CdZnAu2La [F222] by OFR2 (remark: doubtful: it includes the strain energy of another functional's geometry) => energy of mixing from LaAu2Zn2 and LaAu2Cd2 in the I4/mmm structure 20.28 meV/atom